monoclinic Li4FeSbO6 in C2 by r²SCAN+U => mean Bader charge (Li) 0.90 e, mean Bader charge (Fe) 1.89 e, mean Bader charge (Sb) 3.01 e, mean Bader charge (O) -1.42 e
monoclinic NaPbMnCl6 in C2 by r²SCAN+U+rVV10 shifted to the HSE06 gap => refractive index at long wavelengths 2.13, electronic permittivity 4.53, refractive index at 589 nm 1.68, birefringence at long wavelengths 0.236, birefringence at 589 nm 0.417, onset of direct absorption at 1 per μm 1.48 eV